According to SevenNet-0 (machine-learned potential), a neutral F interstitial in Cs4TlBi3 (Pmm2) (32-atom cell, from the pure elements) has a formation enthalpy of -3.87 eV.
According to PBEsol, a Si-for-Al substitution in MnAlF5 (No. 63) (sublattice concentration 1/6) has an energy of substitution of 3.90 eV.
At the HSE06+D3(BJ) level, the neutral Pd vacancy in Pd2S3 (No. 59) (periodic cell with 30 atoms) shows a computed max. energy gap near EF of 1.040 eV.
At the HSE06 level, Co substituting for Ru in RuAgO4 (C2/c) (1 in 4) shows a density of states within about 0.4 eV of the Fermi energy of 0.190 states/eV per atom.
At the PBEsol level, a Ta-for-Nb substitution (site 3 of 4) in Nb4V3C2N5 (No. 44) (12.5% Ta doping) shows a density of states within about 0.4 eV of the Fermi energy of 0.591 states/eV per atom, a spin polarization near the Fermi level of 7.47 %, a total spin magnetic moment of the cell of 1.605 Bohr magnetons and a maximum site-projected spin moment of 0.797 Bohr magnetons.
According to PET-MAD-S 1.6 (machine-learned potential), a neutral Si vacancy (site 2 of 11) in Ge4Si11C (Cm) (32-atom cell, from the pure elements) has a formation enthalpy of 2.92 eV.
At the rev-vdW-DF2 level, Mg3PtAu2 (No. 123) shows a computed bandgap energy of 0.00 eV.
According to r²SCAN, the neutral P vacancy (site 3 of 5) in In2Al3P5 (No. 8) (30-atom cell, μi = μi(pure element)) has a formation enthalpy of 3.03 eV.
According to PBEsol+DMFT, the (11-20) surface of Co3Ni2 (R-3m) (3.7 Å film) has a largest paramagnetic-state d-shell local moment at long times of 1.425 Bohr magnetons, a largest instantaneous d-electron local moment of 1.822 Bohr magnetons and an effective mass enhancement of 3.492.
According to MACE-MPA-0 (machine-learned potential), FeNb2Te6 (C2/m) (remark: doubtful: it includes the strain energy of another functional's geometry) has an E_form of -0.31 eV per atom.
At the PBEsol level, TiNb2Mo5 (I4/mmm) shows a density of states within about 0.4 eV of the Fermi energy of 0.784 states/eV per atom.
According to r²SCAN+rVV10+SOC, HfZrTi2S8 (No. 2) (remark: doubtful: it includes the strain energy of another functional's geometry) has an E_form of -1.72 eV per atom.
According to PBEsol, the (010) Hf2Co2Zn surface (No. 71) (10.3-Å-thick slab) has an E_vac − EF of 4.25 eV.
According to PBEsol, iron(II) fluoride (FeF2) (No. 12) (remark: not the ground state) has a unit-cell edge length a of 15.44 angstrom, a lattice constant b of 2.823 angstrom, a unit cell dimension c of 5.085 angstrom, a ρ of 4.222 g/cm3, an average nearest-neighbor distance of 2.023 angstrom and a lattice angle β of the conventional cell of 92.62 deg. Experimentally, FeF2 (rutile, P42/mnm) has a density of 4.28 g/cm³.
According to SCAN+rVV10, the neutral H vacancy in SrH2S2 (No. 164) (periodic cell with 45 atoms) (remark: doubtful: differences from other cells or methods may come from unequal k-meshes, smearings or other settings) has a maximum site-projected spin moment of 0.501 Bohr magnetons.
At the r²SCAN+D4 level, Li2H2Zn2C2SeO7 (Cm) (far pair) shows an E(pair) − E(isolated defects) of -0.281 eV.
At the SevenNet-0 (machine-learned potential) level, Ti2TaNbO8 (No. 71) shows a GH of 73.65 GPa, an E_VRH of 197.5 GPa, a Poisson's ratio from the Hill-averaged bulk and shear moduli of 0.341, a longitudinal wave speed cL in a polycrystal of 7.127 km s⁻¹, a transverse wave speed cT in a polycrystalline solid of 3.504 km s⁻¹ and a Debye temperature (elastic) of 519.3 K.
At the mBEEF level, Ge substituting for In in Y6PtIn2 (P-62m) (1 in 6) shows an energy of substitution of -0.34 eV.
At the PET-MAD-S 1.6 (machine-learned potential) level, the (101) PtAu4Cu5 surface (No. 123) (11.0-Å-thick slab) shows a surface formation energy of 1.42 J/m2.
According to LDA, a neutral Xe interstitial in CsCdVCl6 (P312) (27-atom cell, from the pure elements) (remark: doubtful: it includes the strain energy of another functional's geometry) has a formation enthalpy of 0.16 eV.
At the HISS level, MnGa3 (Fmmm) shows a volume per atom of 16.8 Å³/atom.
According to r²SCAN+rVV10, the (100) Fe5Pd7 surface (No. 12) (19.8-Å-thick slab) has an E_vac − EF of 4.36 eV.
According to r²SCAN+rVV10, the (100) YScAg4 surface (No. 65) (10.2-Å-thick slab) has a surface formation energy of 1.29 J/m2.
According to r²SCAN, Cs2KRbTe6 (No. 8) has an energy relative to the composition-weighted average of CsRbTe3 and CsKTe3 in their Cmc21 forms of 0.635 meV per atom.
According to r²SCAN, the (100) Ca2LaIr surface (No. 62) (3.8-Å-thick slab) has a density of states within about 0.2 eV of the Fermi energy of 0.621 states/eV per atom.
According to r²SCAN+D3(BJ)-ATM, YPd7Si2 (No. 139) has a density of states within about 0.4 eV of the Fermi energy of 0.287 states/eV per atom.
According to PET-OMat-S (machine-learned potential), Co5PdNi6 (No. 65) has an E_form of 0.01 eV per atom.
At the HSE06 level, the neutral Sb vacancy (site 3 of 5) in Ga4Al6P5Sb5 (No. 1) (40-atom cell, μi = μi(pure element)) (remark: doubtful: it includes the strain energy of another functional's geometry) shows a formation enthalpy of 3.50 eV.
According to PBEsol, LiCu3MnSe4 (No. 215) has a density of states within about 0.4 eV of the Fermi energy of 0.431 states/eV per atom, a spin polarization near the Fermi level of 84.35 % and a maximum site-projected spin moment of 3.066 Bohr magnetons.
At the r²SCAN level, the neutral C vacancy (next to 1 Mo, 3 Ti and 2 W) in WTi3Mo2C6 (No. 12) (36-atom cell, μi = μi(pure element)) shows a formation enthalpy of 0.19 eV.
According to PBEsol, the (110) Mg2PdAu8 surface (No. 12) (11.6-Å-thick slab) has a surface formation energy of 1.36 J/m2.
According to r²SCAN, ScCoTiSi2 (No. 12) has a volume per atom of 14.8 Å³/atom.